First-principles data

DFT (PBEsol) run on Ni₄In₃Sn₂Sb (nickel indium tin antimonide) (space group No. 156) finished: volume = 18 Å³/atom
rev-vdW-DF2 run on Au₂GeSe₃ (space group No. 36), (100) plane strained biaxially by -0.75% finished: hole mass (harmonic mean over directions) = 0.768 m_e, energy relative to the unstrained cell = 0.397 meV/atom, mean in-plane stress, positive in tension = -0.304 GPa
DFT (PBEsol) run on Ca₂NbO₃ (calcium niobium oxide) (space group No. 12) (remark: doubtful: it relaxed to a cell whose proportions differ from the given one's by over 8%) finished: volume = 12 Å³/atom
GW (G₀W₀@PBE) run on Ga₂In₃N₅ (gallium indium nitride) (space group No. 12) finished: computed band gap = 1.0 eV
DFT (PBEsol) run on intermetallic IrCo₄Ni (space group No. 156) finished: density of states within about 0.2 eV of the Fermi level = 1.167 states/eV per atom, spin polarisation near the Fermi level = -27.50 %, largest spin moment on one atom = 1.681 μB, orbital moment of the most magnetic element = 0.083 μB
DFT-LDA run on Na₃LuCl₆ (sodium lutetium chloride) (space group No. 148) finished: energy of formation = -2.1 eV/atom
r²SCAN+D3(BJ) run on Ag₂TeCl₆ (space group No. 148), ordered, space group R3̄, 33% unlike pairs finished: energy of formation = -0.7 eV/atom
revPBE0 run on LuHBrI (space group No. 164), ordered, space group P3̄m1, 25% unlike pairs (remark: doubtful: it includes the strain energy of another functional's geometry) finished: energy relative to the P-3m1 order with 10% unlike pairs = -0.005 meV/atom